crystal & symmetry & system & method & remark & electron effective mass [electron masses] \\
\hline
BiPbAsO5 & P-1, no. 2 & - & HSE06 & - & 0.64 \\
TiMg2O4 & P-1, no. 2 & - & r2SCAN & doubtful & 2.26 \\
Cu3Na3P2Se8 & P1, no. 1 & - & PBEsol & - & 0.18 \\
ZrSn2F8 & C2/m, no. 12 & sheet, 1L nanosheet & rVV10 & doubtful & 1.60 \\
Sn5Mg3O8 & Cmm2, no. 35 & sheet, 2L & r2SCAN+D3(BJ) & doubtful & 1.83 \\
InTe & R-3m & sheet, 2 layers & r2SCAN+D3(BJ) & doubtful & 0.32 \\
RuTaLiSi & F-43m, no. 216 & - & rev-vdW-DF2 & - & 0.34 \\
AgRb2Cl7 & C2/m, no. 12 & - & r2SCAN & - & 1.10 \\
Al4CaSr3O10 & P1, no. 1 & - & r2SCAN & - & 0.45 \\
ZnBa2AsSb & P2_1/m, no. 11 & - & r2SCAN & doubtful & 0.27 \\
Cs2GeF2Cl4 & I4/mmm, no. 139 & - & r2SCAN+SOC & - & 0.81 \\
Cu2InAlTe4 & I-42m & - & WC & doubtful: the gap is so narrow that the bands may be inverted & 0.05 \\
Ir2SbAsS2 & P2_1, no. 4 & - & PBEsol & - & 0.57 \\
Mg4Rb3CsP4 & I4mm, no. 107 & - & TPSS & - & 0.20 \\
Mg5SrP4 & P-3m1, no. 164 & - & r2SCAN & - & 0.47 \\
ScLi2SbS4 & P2/m, no. 10 & - & BLYP & - & 0.93 \\
Rb2AsOF5 & I4mm, no. 107 & - & LDA & - & 0.97 \\
VRb2F2Cl4 & C2/m, no. 12 & - & PBEsol & doubtful & 7.54 \\
Ta2WMoO11 & R3m & - & HISS & - & 0.73 \\
HgCdMg2Te4 & P3m1, no. 156 & - & HSE06 & - & 0.11 \\
VRbN2 & I-42d, no. 122 & - & r2SCAN & - & 0.37 \\
AuAgCs2Cl2Br4 & I4/mmm, no. 139 & - & r2SCAN & - & 0.32 \\
Sc2SbAsO6 & Pm & - & PBEsol & - & 0.80 \\
In2Rb2As2O & C2/m, no. 12 & - & r2SCAN & - & 0.17 \\